First-principles data

bilayer of GaSe-type GaInSe2 (Se-Ga-In-Se from the bottom) on GaSe-type GaInSe2 (Se-In-Ga-Se from the bottom) in AbbA AccA stacking, sites lettered from the bottom, anions in capitals | optB86b-vdW (remark: not checked against measurements; sensitive to the choice of valence shells) | energy relative to AbbA BaaB stacking: 79.44 meV per unit cell | interlayer spacing between the facing atomic planes: 3.849 Å
antiparallel bilayer of GaSe-type AlSe on GaSe in AbbA CbbC stacking, sites lettered from the bottom, anions in capitals, strained to a common lattice | DFT-LDA (remark: not checked against measurements) | energy relative to AbbA BaaB stacking: 2.54 meV per unit cell | interlayer spacing between the facing atomic planes: 3.123 Å | electrostatic potential step (vacuum above minus below): 63.7 mV | interlayer shear mode of rigid layers: 14.6 cm-1 | interlayer breathing mode of rigid layers: 25.6 cm-1
a bilayer of GaSe-type Ga2SSe (Se-Ga-Ga-S from the bottom) on GaSe-type Ga2SSe (S-Ga-Ga-Se from the bottom) midway between AbbA BaaB and AbbA CbbC stacking, sites lettered from the bottom, anions in capitals | optB86b-vdW (remark: not checked against measurements; sensitive to the choice of valence shells) | energy relative to AbbA BaaB stacking: 13.70 meV per unit cell | interlayer spacing between the facing atomic planes: 3.358 Å
2L AlTe with GaSe-type layers in antiparallel orientation and AbbA CbbC registry, sites lettered from the bottom, anions in capitals | optB86b-vdW (remark: not checked against measurements; sensitive to the choice of valence shells) | energy relative to AbbA BaaB stacking: -0.46 meV per unit cell | interlayer spacing between the facing atomic planes: 3.457 Å
bilayer of GaSe-type GaInTe2 (Te-Ga-In-Te from the bottom) with its upper layer shifted 5/6 of the cell's long diagonal from AbbA AccA stacking, sites lettered from the bottom, anions in capitals, AbbA BaaB is at 1/3 | r2SCAN+rVV10 (remark: not checked against measurements) | energy relative to AbbA BaaB stacking: 57.84 meV per unit cell | interlayer spacing between the facing atomic planes: 3.935 Å | electrostatic potential step (vacuum above minus below): -219.5 mV